Simulation summary

SevenNet-l3i5+D3(BJ) (machine-learned potential) predicts that Hf2ZrSnS8 [C2/m] has an energy relative to the P2 order of -0.017 meV/atom.